Calculated properties

At the HSE06 level, the gallium–vacancy pair in Si (charge -1, spin 1, about C3v symmetry, nucleus: Si with 3 Si at 2.37 Å, with the most spin, mean of 3 alike) (remark: the isotropic part lacks core polarization) shows a ²⁹Si A-tensor principal component of least magnitude of -208 MHz, a middle principal silicon-29 HFC value by magnitude of -209 MHz and a ²⁹Si principal hyperfine coupling constant of largest magnitude of -266 MHz.